Simulation summary

Within GGA-PBEsol, alpha-NaH₂N (+3% [001] uniaxial strain) is found to have a longest N bond length in the first coordination shell of 1.035 Å.

YIn₂N₃ (Immm, no. 71) ((001)-plane biaxial strain: +1.6%) was studied in GGA-PBE, where its longest N bond length in the first coordination shell equals 2.463 Å and its strain component in the direction normal to (001) equals -0.830 %.

YScAl2N4 (Pmm2) (-3% uniaxial strain along [100]) was studied in GGA-PBEsol, where its longest N bond length in the first coordination shell equals 2.318 Å and its mean transverse normal strain equals 0.604 %.

YSc6InN8 (C2/m) (+0.8% uniaxial strain along [001]) was studied in GGA-PBE, where its longest N bond length in the first coordination shell equals 2.392 Å and its mean transverse normal strain equals -0.205 %.

Within r²SCAN, YSc₂N₃ (C2/m, no. 12) ((100)-plane biaxial strain: +2%) is found to have a longest N bond length in the first coordination shell of 2.432 Å and a strain component in the direction normal to (100) of -0.896 %.

Within GGA-PBEsol, TaNbV₂N₄ (Pmm2, no. 25) is found to have a longest N bond length in the first coordination shell of 2.171 Å.

Within GGA-PBEsol, Y₂Sc₃N₅ (C2/m, no. 12) (-1.6% [100] uniaxial strain) is found to have a longest N bond length in the first coordination shell of 2.397 Å and a mean transverse normal strain of 0.338 %.

Within GGA-PBEsol, ordered Ge₁.₅Si₁.₅N₄ (C2, no. 5) (-4.5% [001] uniaxial strain) is found to have a longest N bond length in the first coordination shell of 1.871 Å and a mean transverse normal strain of 1.589 %.

Ti₂Mo₂CN (Imm2, no. 44) ((100)-plane biaxial strain: -0.8%) was studied in GGA-PBEsol, where its longest N bond length in the first coordination shell equals 2.099 Å and its strain component in the direction normal to (100) equals 0.459 %.

orthorhombic ZnGeN2 (Pna21) (-1% biaxial strain in the (100) plane) was studied in GGA-PBE, where its longest N bond length in the first coordination shell equals 2.054 Å and its strain component in the direction normal to (100) equals 0.661 %.

Within rev-vdW-DF2, BN (Fmm2, no. 42) ((010)-plane biaxial strain: -1.2%) is found to have a longest N bond length in the first coordination shell of 1.432 Å and a strain component in the direction normal to (010) of -0.113 %.

Within GGA-PBEsol, Rb₄NCl (C2/m, no. 12) ((001)-plane biaxial strain: -1.2%) is found to have a longest N bond length in the first coordination shell of 2.892 Å and a strain component in the direction normal to (001) of 0.596 %.

Within GGA-PBEsol, In₂Ga₂N₃As (Pmm2, no. 25) ((100)-plane biaxial strain: +1.5%) is found to have a longest N bond length in the first coordination shell of 2.190 Å and a strain component in the direction normal to (100) of -1.326 %.

Within GGA-PBEsol, In₂AlN₂As (Pm, no. 6) ((010)-plane biaxial strain: +1.6%) is found to have a longest N bond length in the first coordination shell of 2.524 Å and a strain component in the direction normal to (010) of -1.656 %.

HfTaNb₂N₄ (C2/m, no. 12) (+2% [100] uniaxial strain) was studied in GGA-PBE, where its longest N bond length in the first coordination shell equals 2.382 Å and its mean transverse normal strain equals -0.669 %.

ordered Ge₀.₅Si₂.₅N₄ (Pm, no. 6) (+1.5% [010] uniaxial strain) was studied in GGA-PBE, where its longest N bond length in the first coordination shell equals 1.848 Å and its mean transverse normal strain equals -0.274 %.

Ti₆CN₅ (C2/m, no. 12) ((100)-plane biaxial strain: +2.25%) was studied in r²SCAN, where its longest N bond length in the first coordination shell equals 2.210 Å and its strain component in the direction normal to (100) equals -1.296 %.

Within LDA, Hf₂W₂N₅ (C2/m, no. 12) ((001)-plane biaxial strain: +1.5%) is found to have a longest N bond length in the first coordination shell of 2.237 Å and a strain component in the direction normal to (001) of -1.095 %.

Within GGA-PBE, AsAl₂BN₄ (Pm, no. 6) ((001)-plane biaxial strain: -0.75%) is found to have a longest N bond length in the first coordination shell of 2.078 Å and a strain component in the direction normal to (001) of 0.495 %.

Y6ScInN8 (P2/m) (-0.5% biaxial strain in the (001) plane) was studied in GGA-PBE, where its longest N bond length in the first coordination shell equals 2.451 Å and its strain component in the direction normal to (001) equals 0.250 %.

In₃AlB₂N₆ (Cm, no. 8) (pressurized to 5 GPa) was studied in r²SCAN, where its longest N bond length in the first coordination shell equals 1.852 Å and its (V − V0)/V0 equals -2.813 %.

Nb5C2N3 (Immm) (+2.4% biaxial strain in the (001) plane) was studied in GGA-PBE, where its longest N bond length in the first coordination shell equals 2.285 Å and its strain component in the direction normal to (001) equals -1.900 %.

In2Al2N3P (Pmm2) was studied in LDA, where its longest N bond length in the first coordination shell equals 2.168 Å.

Zn₃Al₂Ge₃N₈ (Cmm2, no. 35) was studied in GGA-PBEsol, where its longest N bond length in the first coordination shell equals 2.180 Å.